When a Cd dopant on an In site complexed with a Sn dopant on an In site in InP is calculated with HSE (remark: shallow levels aren't counted), the charge state with the lowest formation energy at every EF in the gap is 0 e.
When a K vacancy defect in KTlO2 in #166 (under the most favorable growth conditions for the defect) is calculated with r²SCAN with HSE06 band edges, the formation energy E_f of the defect with charge +3 for a Fermi level at the top of the valence band is -0.21 eV, the formation energy E_f of the defect with charge +2 for a Fermi level at the top of the valence band is 0.24 eV and the formation energy E_f of the defect with charge -1 for a Fermi level at the top of the valence band is 2.39 eV.
We ran HSE on interstitial O in CsScMo2O8 in P-3m1 and found that its (-/2-) charge transition level above the VBM is 3.71 eV and its (-/2-) charge transition level below the CBM is 1.49 eV.
When Cu2InAlTe4 in #82 is calculated with r²SCAN+rVV10, the distance between the nearest copper and tellurium atoms is 2.56 angstrom, the distance between the nearest aluminum and tellurium atoms is 2.64 angstrom and the distance between the nearest indium and tellurium atoms is 2.80 angstrom.